Relaxed structures from a DFT study of W on Si's site at the C core of the basal 30° Shockley partial in SiC (P63mc)

They can include metastable forms and reference structures, such as a clean host or a free molecule. Learned potentials proposed many of the starting structures, and made any amorphous part.

The defect in the dipole's cell (C448Si447W, charge +1, net moment 1 μB), relaxed in r2SCAN:
896
Lattice="19.1785 -20.1684 -0.681 18.2296 20.1684 0.7312 0 0 12.3107" pbc="T T T"
Si 20.82 -2.201 0.13
C 15.379 -0.335 0.065
W 11.815 0.318 0.111
C 17.27 -17.958 0.194
Si 20.833 -17.332 0.198
C 20.898 -5.353 0.241
Si 19.108 -4.732 0.227
C 19.053 -2.836 0.154
C 24.433 -2.799 0.183
Si 15.488 -2.231 0.185
Si 26.21 -2.136 0.196
C 15.552 -15.436 0.287
C 20.886 -15.442 0.251
Si 19.111 -14.81 0.262
C 19.141 -12.914 0.292
C 24.496 -12.92 0.316
Si 15.585 -12.291 0.325
Si 20.924 -12.289 0.293
C 15.593 -10.406 0.324
C 20.932 -10.397 0.303
Si 17.37 -9.775 0.302
Si 22.713 -9.76 0.324
C 17.363 -7.881 0.284
C 22.707 -7.859 0.317
Si 15.584 -7.268 0.299
Si 20.92 -7.244 0.283
C 15.562 -5.38 0.269
Si 13.782 -4.77 0.312
Si 24.474 -4.695 0.277
C 13.731 -2.871 0.271
C 13.806 -12.906 0.365
Si 26.283 -12.298 0.361
C 10.257 -10.393 0.428
C 26.286 -10.398 0.385
Si 12.037 -9.779 0.376
C 12.033 -7.894 0.357
Si 10.254 -7.289 0.417
Si 26.285 -7.208 0.392
C 10.251 -5.409 0.427
C 26.281 -5.297 0.358
Si 10.239 -2.367 0.441
C 10.216 -0.512 0.444
Si 28.069 -9.762 0.45
C 28.066 -7.852 0.477
Si 8.474 -4.796 0.509
Si 29.896 -4.696 0.544
C 31.673 -5.349 0.597
C 8.477 -2.913 0.565
C 29.94 -2.8 0.604
C 3.225 -2.843 0.67
Si 5.003 -2.221 0.656
Si 31.754 -2.191 0.691
C 5.09 -0.324 0.75
Si 8.587 0.281 0.742
C 31.88 -0.297 0.839
Si 3.33 0.313 0.777
Si 35.421 0.321 0.84
Si 30.143 0.344 0.911
C 3.426 2.203 0.877
Si 7.02 2.811 0.949
C 8.814 2.145 1.005
C 30.202 2.242 1.026
Si 33.739 2.844 0.963
C 7.077 4.7 0.999
Si 5.291 5.349 0.968
Si 28.48 2.971 1.142
Si 10.684 5.31 1.121
Si 32.017 5.372 1.07
C 10.687 7.217 1.122
C 12.492 4.695 1.25
C 28.49 4.826 1.164
Si 26.71 5.419 1.24
C 26.708 7.297 1.232
Si 12.47 7.86 1.202
Si 28.488 7.901 1.173
C 12.463 9.757 1.214
Si 24.926 10.397 1.229
C 24.929 12.28 1.225
Si 12.472 12.926 1.248
C 24.997 2.252 1.314
C 23.181 4.752 1.32
Si 16.079 5.352 1.32
Si 21.405 5.373 1.339
C 16.051 7.246 1.278
C 21.383 7.264 1.307
Si 17.829 7.878 1.301
Si 23.154 7.896 1.284
C 17.817 9.765 1.291
C 23.149 9.776 1.266
Si 14.248 10.393 1.26
Si 19.597 10.399 1.292
C 14.253 12.292 1.282
C 19.603 12.292 1.301
Si 17.828 12.916 1.309
Si 23.158 12.908 1.272
C 17.853 14.805 1.341
C 23.176 14.793 1.303
Si 16.081 15.439 1.34
Si 21.411 15.431 1.34
Si 25.074 0.353 1.435
C 14.339 2.183 1.414
C 19.704 2.214 1.422
Si 12.539 2.817 1.382
Si 17.919 2.837 1.42
Si 23.224 2.865 1.369
C 17.863 4.725 1.352
C 16.133 17.334 1.402
Si 17.923 17.964 1.42
C 23.343 -0.297 1.523
Si 19.809 0.319 1.527
C 18.003 19.859 1.499
C 18.056 -0.324 1.563
Si 14.503 0.289 1.612
C 19.931 -17.959 1.723
Si 18.165 -17.329 1.741
C 16.393 -2.851 1.724
C 21.731 -2.823 1.691
Si 18.153 -2.214 1.679
Si 23.503 -2.181 1.687
C 18.215 -15.44 1.795
Si 16.445 -14.807 1.825
Si 21.786 -14.811 1.801
C 21.816 -12.913 1.83
Si 18.251 -12.292 1.835
C 18.261 -10.403 1.84
Si 20.039 -9.769 1.839
C 14.699 -7.89 1.847
C 20.032 -7.872 1.824
Si 18.25 -7.257 1.816
C 18.227 -5.367 1.778
C 23.583 -5.333 1.818
Si 16.445 -4.748 1.79
Si 21.784 -4.718 1.773
C 27.207 -2.72 1.815
Si 12.849 -2.293 1.841
C 12.759 -0.41 1.781
C 16.471 -12.914 1.855
Si 12.924 -12.279 1.914
Si 23.602 -12.289 1.853
C 12.928 -10.401 1.907
C 23.609 -10.393 1.87
Si 14.705 -9.779 1.868
Si 25.392 -9.755 1.914
C 25.388 -7.845 1.92
Si 12.92 -7.283 1.886
Si 23.598 -7.228 1.861
C 12.906 -5.399 1.872
Si 27.192 -4.652 1.903
Si 9.364 -9.779 1.975
C 9.362 -7.901 1.962
Si 7.588 -7.283 2.026
Si 28.965 -7.22 2.034
Si 11.126 -4.797 1.964
C 11.096 -2.896 1.993
C 7.595 -5.405 2.054
C 28.976 -5.316 2.051
Si 5.833 -4.754 2.113
Si 7.642 -2.258 2.145
Si 29.053 -2.158 2.145
Si 32.582 -4.72 2.161
C 5.867 -2.859 2.177
C 32.633 -2.824 2.229
Si 2.349 -2.208 2.22
Si 34.432 -2.2 2.269
C 7.747 -0.359 2.269
C 2.424 -0.313 2.296
Si 0.667 0.319 2.318
Si 5.981 0.296 2.312
Si 27.636 0.55 2.348
C 34.521 -0.306 2.368
Si 32.762 0.329 2.404
Si 4.33 2.828 2.437
C 29.274 -0.293 2.456
C 6.108 2.185 2.455
C 32.845 2.219 2.497
C 4.387 4.719 2.491
Si 9.764 2.74 2.627
Si 31.092 2.86 2.567
C 9.787 4.651 2.626
C 31.125 4.749 2.615
Si 7.991 5.319 2.562
C 8.005 7.228 2.585
C 27.619 2.369 2.705
Si 29.37 5.416 2.695
C 29.376 7.294 2.704
Si 9.789 7.857 2.652
C 9.786 9.759 2.678
Si 11.568 10.398 2.744
Si 25.852 2.917 2.824
C 25.826 4.79 2.797
Si 13.399 5.339 2.797
Si 24.054 5.396 2.843
C 13.374 7.234 2.755
C 18.72 7.255 2.846
C 24.042 7.281 2.82
Si 15.155 7.87 2.806
Si 20.494 7.885 2.844
Si 25.817 7.901 2.777
C 15.143 9.76 2.804
C 20.485 9.77 2.829
C 25.814 9.776 2.76
Si 16.926 10.396 2.828
Si 22.262 10.402 2.81
C 11.569 12.303 2.772
C 16.932 12.292 2.843
C 22.268 12.291 2.813
Si 15.153 12.917 2.831
Si 20.495 12.915 2.841
C 11.6 2.12 2.881
C 22.356 2.229 2.927
Si 15.248 2.826 2.948
Si 20.579 2.848 2.947
C 15.19 4.713 2.86
C 20.526 4.735 2.889
Si 18.747 5.362 2.884
C 15.179 14.809 2.863
C 20.518 14.802 2.873
Si 18.749 15.436 2.89
C 18.797 17.33 2.949
C 26.054 -0.247 2.989
Si 22.448 0.335 3.042
C 17.041 2.204 2.969
C 15.435 -0.343 3.136
C 20.701 -0.312 3.086
Si 17.172 0.308 3.088
C 19.053 -2.836 3.233
Si 20.818 -2.2 3.209
C 17.269 -17.957 3.271
Si 20.829 -17.331 3.276
C 20.884 -15.441 3.33
Si 19.11 -14.809 3.34
C 15.574 -5.388 3.346
C 20.898 -5.354 3.319
Si 19.109 -4.732 3.305
C 13.768 -2.896 3.349
C 24.448 -2.786 3.26
Si 15.51 -2.236 3.26
Si 26.237 -2.116 3.28
Si 11.793 0.233 3.315
C 15.552 -15.435 3.364
C 13.806 -12.906 3.442
C 19.14 -12.914 3.37
C 24.497 -12.92 3.393
Si 15.585 -12.293 3.402
Si 20.923 -12.289 3.37
C 15.594 -10.408 3.401
C 20.932 -10.398 3.381
Si 17.371 -9.777 3.38
Si 22.713 -9.761 3.402
C 12.034 -7.902 3.435
C 17.367 -7.885 3.361
C 22.706 -7.861 3.395
Si 15.589 -7.273 3.376
Si 20.92 -7.245 3.361
C 26.283 -5.297 3.434
Si 13.796 -4.785 3.392
Si 24.48 -4.688 3.354
C 10.256 -10.394 3.506
C 26.287 -10.4 3.462
Si 12.037 -9.784 3.453
Si 28.069 -9.763 3.527
Si 10.251 -7.303 3.491
Si 26.285 -7.208 3.468
C 10.246 -5.434 3.501
C 28.067 -7.852 3.554
Si 8.476 -4.799 3.592
Si 29.894 -4.697 3.626
Si 10.232 -2.336 3.61
C 31.673 -5.349 3.676
C 8.475 -2.921 3.657
C 3.216 -2.845 3.745
C 29.937 -2.802 3.694
Si 4.99 -2.222 3.732
Si 31.749 -2.186 3.776
C 5.059 -0.325 3.817
Si 3.313 0.314 3.848
C 31.861 -0.293 3.935
Si 8.581 0.262 3.872
Si 35.422 0.321 3.918
Si 30.103 0.352 4.007
C 3.42 2.205 3.955
Si 7.025 2.808 4.03
Si 33.739 2.845 4.04
Si 5.293 5.348 4.046
C 8.807 2.139 4.092
C 30.205 2.24 4.11
C 7.078 4.699 4.078
Si 32.018 5.372 4.148
Si 7.107 7.866 4.119
C 10.216 -0.516 4.16
Si 28.474 2.927 4.229
C 28.485 4.802 4.245
Si 10.697 5.304 4.195
C 10.689 7.215 4.198
C 12.501 4.686 4.319
Si 26.712 5.413 4.319
C 26.708 7.293 4.31
Si 12.471 7.86 4.279
Si 28.486 7.902 4.251
C 12.464 9.757 4.291
C 23.148 9.775 4.344
Si 14.249 10.393 4.338
Si 24.925 10.396 4.306
C 24.928 12.279 4.303
Si 12.472 12.926 4.326
Si 23.157 12.906 4.349
C 24.997 2.261 4.389
Si 12.544 2.795 4.417
Si 23.224 2.865 4.444
C 17.865 4.725 4.431
C 23.18 4.753 4.397
Si 16.08 5.352 4.399
Si 21.404 5.373 4.417
C 16.051 7.246 4.356
C 21.382 7.264 4.385
Si 17.829 7.878 4.379
Si 23.153 7.895 4.361
C 17.817 9.765 4.369
Si 19.597 10.399 4.37
C 14.253 12.292 4.36
C 19.603 12.292 4.379
Si 17.828 12.916 4.387
C 17.853 14.805 4.419
C 23.173 14.79 4.38
Si 16.082 15.439 4.418
Si 21.407 15.43 4.417
Si 25.113 0.37 4.496
C 14.361 2.187 4.484
C 19.707 2.215 4.502
Si 17.922 2.837 4.499
C 16.133 17.334 4.48
Si 17.922 17.964 4.498
C 18.059 -0.323 4.65
C 23.362 -0.288 4.585
Si 19.81 0.32 4.61
C 18.004 19.859 4.577
C 12.863 -0.378 4.745
Si 14.553 0.292 4.654
C 19.93 -17.959 4.802
Si 18.164 -17.33 4.82
C 16.399 -2.851 4.808
C 21.734 -2.82 4.767
Si 18.157 -2.213 4.761
Si 23.507 -2.173 4.76
C 18.214 -15.44 4.874
Si 16.445 -14.807 4.904
Si 21.785 -14.809 4.878
C 16.47 -12.914 4.934
C 21.816 -12.912 4.908
Si 18.251 -12.292 4.914
Si 23.603 -12.29 4.93
C 18.261 -10.404 4.918
C 23.609 -10.394 4.948
Si 14.709 -9.785 4.945
Si 20.039 -9.769 4.917
C 14.709 -7.901 4.925
C 20.032 -7.873 4.902
Si 18.251 -7.258 4.894
Si 23.598 -7.228 4.937
C 12.932 -5.433 4.946
C 18.229 -5.368 4.857
C 23.584 -5.333 4.893
Si 16.447 -4.748 4.869
Si 21.786 -4.717 4.85
C 27.198 -2.73 4.897
Si 12.884 -2.28 4.883
Si 12.924 -12.28 4.992
C 12.93 -10.402 4.985
Si 25.392 -9.756 4.991
C 9.362 -7.902 5.043
C 25.388 -7.845 4.997
Si 12.932 -7.301 4.963
Si 11.158 -4.854 5.021
Si 27.189 -4.655 4.981
C 11.175 -3.021 5.023
Si 9.364 -9.78 5.054
Si 7.587 -7.284 5.105
Si 28.965 -7.221 5.111
C 7.59 -5.409 5.131
C 28.974 -5.319 5.13
Si 5.827 -4.759 5.189
Si 32.584 -4.722 5.238
Si 7.601 -2.254 5.213
Si 29.023 -2.147 5.224
C 5.843 -2.87 5.251
C 32.638 -2.827 5.305
Si 2.348 -2.209 5.3
Si 34.434 -2.201 5.346
C 7.612 -0.359 5.322
C 2.426 -0.313 5.38
C 34.529 -0.306 5.444
Si 0.667 0.318 5.4
Si 5.922 0.303 5.384
C 29.162 -0.262 5.517
Si 32.775 0.331 5.473
C 6.097 2.189 5.532
Si 4.327 2.834 5.515
C 32.849 2.22 5.575
Si 31.096 2.862 5.641
C 4.385 4.722 5.568
Si 7.999 5.316 5.637
Si 9.796 2.743 5.687
C 9.796 4.654 5.7
C 31.126 4.75 5.692
C 8.007 7.225 5.662
Si 9.79 7.856 5.728
C 27.59 2.372 5.779
Si 29.371 5.418 5.764
C 13.374 7.233 5.832
C 29.377 7.295 5.779
C 9.786 9.759 5.755
C 25.814 9.775 5.837
Si 11.568 10.398 5.821
C 11.569 12.303 5.849
C 10.252 -0.524 5.914
C 11.641 2.152 5.939
Si 25.837 2.928 5.899
C 15.191 4.715 5.938
C 25.82 4.797 5.877
Si 13.397 5.335 5.868
Si 24.05 5.399 5.921
C 18.72 7.255 5.924
C 24.04 7.283 5.898
Si 15.154 7.87 5.884
Si 20.494 7.884 5.922
Si 25.816 7.9 5.854
C 15.143 9.76 5.882
C 20.485 9.77 5.907
Si 16.926 10.396 5.906
Si 22.262 10.401 5.888
C 16.932 12.291 5.921
C 22.268 12.29 5.891
Si 15.153 12.917 5.909
Si 20.495 12.914 5.919
C 15.18 14.808 5.941
C 25.947 -0.284 6.045
C 17.041 2.205 6.048
C 22.36 2.23 6.006
Si 15.247 2.827 6.017
Si 20.581 2.847 6.027
C 20.527 4.735 5.968
Si 18.747 5.362 5.963
C 20.517 14.802 5.951
Si 18.749 15.436 5.969
C 18.796 17.331 6.028
Si 22.461 0.335 6.113
Si 27.59 0.554 6.142
C 15.424 -0.336 6.221
C 20.71 -0.312 6.165
Si 11.883 0.262 6.176
Si 17.166 0.31 6.174
C 19.056 -2.835 6.313
C 24.432 -2.799 6.339
Si 15.508 -2.227 6.34
Si 20.822 -2.2 6.287
C 17.269 -17.957 6.35
Si 20.83 -17.331 6.354
C 15.552 -15.436 6.443
C 20.885 -15.441 6.407
Si 19.111 -14.809 6.417
C 19.14 -12.914 6.448
Si 20.924 -12.289 6.448
C 17.366 -7.883 6.439
Si 20.92 -7.245 6.439
C 15.571 -5.384 6.425
C 20.899 -5.354 6.397
Si 19.11 -4.732 6.384
Si 24.474 -4.695 6.433
C 13.762 -2.878 6.423
Si 26.209 -2.136 6.351
C 13.806 -12.906 6.521
C 24.5 -12.924 6.47
Si 15.585 -12.293 6.482
C 15.594 -10.408 6.481
C 20.932 -10.398 6.459
C 26.287 -10.4 6.539
Si 12.037 -9.784 6.532
Si 17.371 -9.777 6.458
Si 22.713 -9.761 6.479
C 12.034 -7.902 6.512
C 22.707 -7.86 6.473
Si 15.588 -7.27 6.453
Si 26.285 -7.208 6.547
C 26.281 -5.297 6.513
Si 13.793 -4.773 6.463
Si 10.259 -2.336 6.493
C 10.256 -10.395 6.585
Si 28.069 -9.763 6.605
C 28.066 -7.852 6.632
Si 10.252 -7.3 6.572
C 10.249 -5.431 6.573
Si 8.481 -4.792 6.656
Si 29.896 -4.696 6.699
C 8.492 -2.91 6.7
C 31.674 -5.349 6.753
C 3.217 -2.845 6.826
C 29.941 -2.8 6.76
Si 4.991 -2.222 6.812
Si 31.754 -2.191 6.847
Si 8.666 0.24 6.77
C 5.061 -0.327 6.912
Si 3.315 0.314 6.939
C 31.881 -0.297 6.994
Si 35.42 0.321 6.998
C 3.421 2.204 7.033
Si 30.143 0.344 7.067
C 8.849 2.114 7.148
Si 7.045 2.79 7.096
Si 33.738 2.844 7.119
Si 5.299 5.342 7.121
C 30.202 2.242 7.182
C 7.088 4.687 7.152
Si 32.017 5.372 7.226
Si 7.108 7.866 7.195
Si 28.48 2.97 7.298
C 28.49 4.826 7.319
Si 10.697 5.308 7.271
C 10.689 7.218 7.276
Si 28.487 7.9 7.329
C 12.5 4.697 7.398
Si 26.709 5.418 7.396
C 16.051 7.247 7.435
C 26.707 7.295 7.388
Si 12.471 7.861 7.355
Si 23.153 7.895 7.439
C 12.464 9.758 7.368
C 17.817 9.766 7.447
C 23.148 9.775 7.422
Si 14.249 10.394 7.415
Si 19.597 10.399 7.448
Si 24.925 10.396 7.385
C 14.253 12.293 7.437
C 24.928 12.278 7.382
Si 12.473 12.926 7.403
Si 23.157 12.906 7.428
C 24.997 2.252 7.47
Si 12.54 2.809 7.475
Si 23.224 2.865 7.526
C 17.864 4.725 7.509
C 23.181 4.752 7.476
Si 16.079 5.353 7.476
Si 21.404 5.373 7.496
C 21.382 7.264 7.463
Si 17.828 7.878 7.457
C 19.603 12.292 7.457
Si 17.828 12.916 7.465
C 17.853 14.805 7.498
C 23.173 14.79 7.46
Si 16.081 15.439 7.496
Si 21.408 15.43 7.496
Si 25.075 0.353 7.592
C 14.35 2.192 7.56
C 19.705 2.215 7.58
Si 17.92 2.838 7.576
C 16.133 17.334 7.559
Si 17.922 17.964 7.578
C 18.058 -0.323 7.728
C 23.343 -0.297 7.68
Si 14.492 0.299 7.716
Si 19.81 0.32 7.689
C 18.002 19.859 7.658
C 21.731 -2.823 7.849
Si 18.155 -2.213 7.84
Si 23.503 -2.181 7.843
C 12.74 -0.359 7.773
C 19.931 -17.96 7.88
Si 18.165 -17.33 7.898
C 18.228 -5.367 7.935
Si 16.446 -4.745 7.946
Si 21.784 -4.718 7.93
C 16.396 -2.849 7.886
Si 12.847 -2.252 7.94
C 18.215 -15.44 7.951
Si 16.445 -14.807 7.981
Si 21.788 -14.813 7.954
C 16.471 -12.914 8.012
C 21.817 -12.915 7.985
Si 18.251 -12.292 7.992
Si 23.603 -12.291 8.006
C 18.261 -10.403 7.996
C 23.609 -10.394 8.024
Si 14.705 -9.779 8.023
Si 20.039 -9.769 7.994
C 14.699 -7.889 8.002
C 20.032 -7.872 7.98
Si 12.92 -7.282 8.037
Si 18.25 -7.256 7.971
Si 23.598 -7.228 8.016
C 12.907 -5.399 8.018
C 23.583 -5.333 7.974
C 27.207 -2.72 7.971
Si 12.924 -12.279 8.071
C 12.928 -10.401 8.063
Si 9.364 -9.778 8.133
Si 25.392 -9.755 8.068
C 9.362 -7.9 8.121
C 25.388 -7.845 8.075
Si 11.13 -4.79 8.083
Si 27.192 -4.652 8.058
C 11.104 -2.893 8.069
Si 7.588 -7.28 8.18
Si 28.965 -7.22 8.189
C 7.597 -5.403 8.204
C 28.976 -5.316 8.206
Si 5.836 -4.753 8.264
Si 32.582 -4.72 8.316
C 5.871 -2.859 8.323
Si 7.651 -2.258 8.274
Si 29.053 -2.158 8.3
C 32.633 -2.824 8.385
Si 2.349 -2.209 8.379
Si 34.432 -2.2 8.425
C 7.782 -0.363 8.354
Si 6.005 0.293 8.438
C 2.425 -0.313 8.461
C 34.521 -0.306 8.525
Si 0.668 0.318 8.479
Si 27.636 0.55 8.503
C 29.275 -0.293 8.611
Si 32.762 0.329 8.56
C 6.12 2.18 8.603
Si 4.338 2.825 8.588
C 4.391 4.716 8.644
C 32.845 2.219 8.653
Si 31.092 2.86 8.723
Si 7.995 5.318 8.712
C 8.005 7.227 8.74
Si 9.781 2.743 8.758
C 9.79 4.655 8.775
C 31.125 4.749 8.771
Si 9.789 7.859 8.804
C 9.786 9.76 8.833
C 27.619 2.369 8.861
Si 13.396 5.345 8.94
Si 29.37 5.416 8.851
C 13.374 7.239 8.91
C 29.376 7.294 8.86
Si 25.817 7.901 8.933
C 25.815 9.776 8.915
Si 11.568 10.398 8.898
C 11.569 12.303 8.927
C 11.625 2.167 9.008
Si 25.852 2.917 8.98
C 15.187 4.715 9.016
C 20.526 4.736 9.046
C 25.826 4.79 8.953
Si 18.746 5.362 9.041
Si 24.054 5.396 8.999
C 18.719 7.255 9.003
C 24.042 7.281 8.976
Si 15.155 7.872 8.962
Si 20.494 7.885 9
C 15.144 9.762 8.96
C 20.485 9.77 8.985
Si 16.926 10.397 8.983
Si 22.262 10.402 8.966
C 16.932 12.292 8.999
C 22.268 12.29 8.97
Si 15.153 12.918 8.986
Si 20.495 12.915 8.997
C 15.179 14.809 9.019
C 20.518 14.802 9.03
Si 18.75 15.436 9.047
C 26.054 -0.247 9.145
C 17.032 2.205 9.126
C 22.355 2.229 9.084
Si 15.24 2.828 9.091
Si 20.577 2.848 9.105
C 18.797 17.33 9.106
C 20.7 -0.312 9.245
Si 11.812 0.292 9.239
Si 17.151 0.31 9.242
Si 22.448 0.335 9.2
C 15.392 -0.336 9.281
C 17.27 -17.957 9.427
Si 20.835 -17.333 9.43
C 19.051 -2.836 9.392
C 24.449 -2.786 9.416
Si 15.492 -2.23 9.411
Si 20.818 -2.2 9.367
Si 26.238 -2.116 9.435
C 15.553 -15.435 9.52
C 20.887 -15.443 9.484
Si 19.112 -14.81 9.495
C 19.141 -12.915 9.525
C 24.497 -12.92 9.548
Si 20.924 -12.289 9.525
C 20.932 -10.398 9.536
Si 17.37 -9.775 9.535
C 17.363 -7.881 9.516
Si 15.584 -7.268 9.531
Si 20.919 -7.245 9.517
C 15.564 -5.38 9.5
C 20.897 -5.354 9.476
Si 13.785 -4.771 9.535
Si 19.107 -4.732 9.462
Si 24.48 -4.688 9.51
C 13.739 -2.875 9.484
C 13.807 -12.906 9.598
Si 15.585 -12.291 9.558
Si 26.284 -12.298 9.591
C 15.593 -10.406 9.557
C 26.286 -10.398 9.616
Si 12.036 -9.779 9.608
Si 22.713 -9.761 9.557
C 12.033 -7.894 9.589
C 22.706 -7.861 9.55
Si 10.254 -7.288 9.643
Si 26.285 -7.208 9.623
C 10.251 -5.41 9.645
C 26.283 -5.297 9.589
C 10.237 -0.5 9.626
C 10.256 -10.391 9.662
Si 28.069 -9.762 9.682
C 28.067 -7.852 9.709
Si 8.476 -4.791 9.739
Si 10.235 -2.332 9.652
C 31.673 -5.349 9.831
Si 29.894 -4.698 9.782
C 8.48 -2.915 9.794
C 29.936 -2.802 9.85
C 3.227 -2.843 9.9
Si 5.007 -2.222 9.884
Si 31.749 -2.186 9.931
C 5.1 -0.326 9.967
Si 3.336 0.312 10.003
Si 8.633 0.275 9.971
C 31.86 -0.293 10.09
Si 35.423 0.321 10.074
C 3.429 2.202 10.108
Si 30.102 0.352 10.162
C 8.822 2.149 10.234
Si 7.03 2.809 10.175
Si 33.739 2.845 10.196
C 7.079 4.7 10.23
Si 5.293 5.348 10.198
C 30.205 2.24 10.266
Si 10.687 5.315 10.345
Si 32.018 5.372 10.303
Si 28.474 2.927 10.385
C 28.485 4.802 10.401
C 10.686 7.221 10.353
Si 12.47 7.861 10.434
Si 28.487 7.904 10.407
C 12.464 9.757 10.447
C 24.997 2.261 10.544
Si 12.534 2.835 10.526
C 12.496 4.709 10.472
Si 26.712 5.414 10.474
C 16.05 7.246 10.513
C 21.383 7.265 10.54
C 26.709 7.294 10.465
Si 17.828 7.878 10.534
Si 23.154 7.896 10.516
C 17.817 9.765 10.524
C 23.149 9.776 10.499
Si 14.248 10.394 10.493
Si 19.597 10.399 10.526
Si 24.926 10.398 10.461
C 14.253 12.293 10.515
C 19.603 12.292 10.535
C 24.929 12.281 10.458
Si 12.472 12.926 10.481
Si 17.828 12.916 10.543
Si 23.159 12.908 10.504
C 23.177 14.793 10.535
C 14.334 2.192 10.641
Si 23.224 2.866 10.6
C 17.861 4.724 10.587
C 23.181 4.753 10.553
Si 16.077 5.352 10.554
Si 21.405 5.373 10.572
C 17.854 14.805 10.576
Si 16.082 15.439 10.574
Si 21.412 15.432 10.572
C 16.134 17.334 10.636
C 23.363 -0.289 10.74
Si 25.114 0.37 10.652
C 19.701 2.214 10.658
Si 17.916 2.836 10.654
Si 17.923 17.964 10.655
C 18.004 19.859 10.735
C 12.763 -0.4 10.829
C 18.041 -0.323 10.803
Si 14.513 0.301 10.799
Si 19.8 0.319 10.765
C 21.735 -2.82 10.923
Si 18.146 -2.213 10.916
Si 23.508 -2.173 10.915
C 19.934 -17.96 10.956
Si 18.166 -17.331 10.975
C 18.216 -15.441 11.029
Si 21.786 -14.811 11.033
Si 18.248 -7.256 11.049
C 18.223 -5.366 11.012
C 23.584 -5.333 11.048
Si 16.439 -4.744 11.024
Si 21.786 -4.717 11.006
C 16.381 -2.846 10.962
Si 12.845 -2.303 11.026
Si 16.446 -14.807 11.059
C 16.471 -12.914 11.089
C 21.816 -12.913 11.063
Si 12.924 -12.278 11.147
Si 18.251 -12.291 11.069
Si 23.602 -12.289 11.085
C 12.928 -10.399 11.14
C 18.26 -10.403 11.073
C 23.609 -10.393 11.102
Si 14.706 -9.779 11.1
Si 20.039 -9.769 11.072
Si 25.392 -9.755 11.146
C 14.701 -7.89 11.079
C 20.03 -7.872 11.057
Si 12.923 -7.285 11.116
Si 23.598 -7.228 11.092
C 12.912 -5.404 11.098
Si 27.189 -4.655 11.137
C 27.198 -2.73 11.052
Si 9.366 -9.773 11.209
C 9.366 -7.891 11.197
C 25.388 -7.844 11.152
Si 11.134 -4.814 11.174
C 11.112 -2.942 11.182
Si 7.588 -7.28 11.259
Si 28.965 -7.221 11.267
C 7.595 -5.404 11.285
C 28.974 -5.319 11.285
Si 5.833 -4.754 11.343
Si 32.583 -4.722 11.393
C 5.864 -2.861 11.406
Si 7.633 -2.253 11.363
Si 29.023 -2.147 11.379
C 32.638 -2.827 11.46
Si 2.356 -2.208 11.454
Si 34.434 -2.2 11.501
C 7.714 -0.353 11.477
C 2.44 -0.313 11.532
Si 5.974 0.3 11.531
C 34.528 -0.306 11.599
Si 0.675 0.318 11.553
Si 32.774 0.33 11.628
C 29.162 -0.262 11.672
C 6.109 2.188 11.683
C 32.849 2.22 11.73
Si 4.332 2.83 11.667
C 4.388 4.72 11.723
Si 9.723 2.788 11.835
Si 31.096 2.862 11.797
C 31.126 4.751 11.848
Si 7.981 5.333 11.791
C 8 7.235 11.818
C 27.59 2.372 11.934
C 9.773 4.68 11.855
Si 29.371 5.419 11.919
C 29.377 7.295 11.934
Si 9.787 7.859 11.884
C 9.785 9.76 11.912
C 25.821 4.797 12.032
Si 13.394 5.337 12.024
C 13.371 7.233 11.99
Si 15.154 7.87 12.04
Si 25.818 7.903 12.01
C 15.143 9.76 12.038
C 25.816 9.779 11.992
Si 11.568 10.398 11.977
Si 22.262 10.402 12.043
C 11.569 12.303 12.005
C 22.269 12.292 12.046
C 11.577 2.262 12.082
Si 25.837 2.928 12.054
C 15.184 4.712 12.095
C 20.527 4.735 12.122
Si 18.747 5.362 12.117
Si 24.051 5.4 12.076
C 18.72 7.255 12.079
C 24.041 7.284 12.053
Si 20.494 7.885 12.077
C 20.486 9.77 12.063
Si 16.926 10.396 12.061
C 16.932 12.291 12.076
Si 15.153 12.917 12.064
Si 20.496 12.915 12.074
C 15.18 14.808 12.097
C 20.52 14.803 12.106
Si 18.751 15.437 12.124
C 25.948 -0.284 12.201
C 17.028 2.203 12.205
C 22.359 2.229 12.16
Si 15.235 2.826 12.176
Si 20.579 2.847 12.181
C 18.801 17.332 12.183
C 20.707 -0.312 12.316
Si 17.144 0.309 12.327
Si 22.459 0.335 12.266
Si 27.59 0.554 12.297
